Computed values

formula  space group  system  theory  result
P2Ra2S6  P-1  -  G0W0 from r2SCAN (with r2SCAN's spin-orbit coupling added)  calculated smallest direct gap from G0W0 with spin-orbit coupling 4.59 eV; calculated offset of the smallest direct gap above the band gap in G0W0 with SOC 0.10 eV
Cu3Na3O2S  R-3m  -  r²SCAN  theoretical density 3.72 g/cm³; E_coh 3.37 eV per atom
H3Hf5  R-3m  -  r²SCAN  average volume per atom 14.8 Å³ per atom
Cs3Rb(O2)2  Pmm2  -  DD-r2SCANH with spin-orbit coupling  calculated Eg 4.93 eV
CaAuBi  P63mc  -  scattering in proportion to the density of states in r2SCAN with spin-orbit coupling  Seebeck coefficient S at 300 K and zero doping for a scattering rate proportional to the density of states 14 uV/K; n-type Seebeck coefficient S (n = 10²⁰ cm⁻³, T = 300 K, scattering rate ∝ DOS) 46 uV/K; p-type Seebeck coefficient S (10²⁰ cm⁻³, 300 K, DOS-proportional scattering) 4 uV/K
ErO6Sc3  I2_12_12_1  -  r²SCAN  εs 15.4
LiRe2Rh3  P-6m2  -  r²SCAN  total magnetic moment per atom 0.00 Bohr magnetons per atom
SbSr2  I4/mmm  -  r2SCAN+rVV10  bandwidth of hyperbolic dispersion 0.13 eV; C* 13; L* value 63; a* (CIE 1976 L*a*b*) -1; b* -13; fraction of incident solar radiation absorbed by a flat surface 70 %
RbK2CoF6  R-3m  -  r2SCAN+U  total magnetic moment per atom 0.00 Bohr magnetons per atom
lithium orthoantimonate (Li3SbO4)  C2/m  -  r²SCAN  theoretical density 4.62 g/cm³; E_coh 4.34 eV per atom
Mg2S4Ti  Cmmm  start: r²SCAN  G0W0 from r2SCAN  smallest direct quasiparticle gap from G0W0 on top of r2SCAN 1.79 eV; r2SCAN-based G0W0 direct–fundamental gap difference 0.00 eV
tricadmium tellurate (Cd3TeO6)  P2_1/c  -  r2SCAN+rVV10  ΔHf -1.37 eV per atom